Computed values

Within HSE06@PBE, Ga4P2AsSb [Pmm2] (on the lattice of Al4P2AsSb) is found to have a theoretical bandgap energy of 1.1 eV.
Within DFT-r2SCAN, Fe5Ge [P-3m1] is found to have a theoretical bandgap energy of 0.0 eV.
Within DFT-r2SCAN, LaCuAl [Imm2] is found to have a theoretical bandgap energy of 0.0 eV.
Within DFT-HSE06, La2AlSi2 [Immm] (on the lattice of La2InSi2) is found to have a theoretical bandgap energy of 0.0 eV.